W2SSe3 (P3m1) by DFT-HSE06 (remark: doubtful: it includes the strain energy of another functional's geometry) -> energy relative to the P-3m1 order with 20% unlike pairs -0.748 meV/atom